| Compound | System | Functional | Remark | Result |
|---|---|---|---|---|
| β-Si₃N₄(101̄0) with 4.5 × 10¹⁴ NH₂/cm² and 4.5 × 10¹⁴ NH/cm² | etch step (*N)3Si(NH2) + HF(g) + H2O(g) → (*N)3SiF + H2O(g) + NH3(g) (HF replacing NH2, with H2O as the proton's relay), cell area 1.32 nm² | HSE06-D3(BJ)//r2SCAN+rVV10 | not checked against measurements; a better way to the gas may need less | ΔE for desorbing both volatile reaction products 1.05 eV |
| cubic bixbyite In₂O₃(111) with a hydroxylated surface of 3.4 bridging OH/nm² | etch step *In + *OH + HCl(g) + H2O(g) → *In-Cl + H2O(g) + H2O(g) (HCl turning OH into H2O, with H2O as the proton's relay), cell area 1.78 nm² | RPBE//r2SCAN+rVV10 | not checked against measurements; includes a rearrangement after desorption | ΔE for desorbing both volatile reaction products 0.47 eV |
| hydroxylated monoclinic HfO₂(001) surface bearing 7.6 bridging OH/nm² | etch step *Hf + *OH + HF(g) + NH3(g) → *Hf-F + H2O(g) + NH3(g) (HF turning OH into H2O, with NH3 as the proton's relay), 1.06 nm² supercell | RPBE//r2SCAN+rVV10 | not checked against measurements; a better way to the gas may need less; the product is barely a minimum | energy change on desorption of both gaseous products 0.76 eV |